Simulation summary

PBEsol gives MnFe6Co (Amm2) an a-axis length of 3.943 Å, a b lattice parameter of 7.893 Å and a cell length c of 5.568 Å. PBE gives Ti_Nb in HfNbW₂C₃ (R3m, #160) (1 out of 4) an a-axis length of 3.139 Å, a cell length c of 30.26 Å, an average distance from the dopant site to its 3 nearest neighbors of 2.157 Å and a change in cell volume per atom of -0.332 %.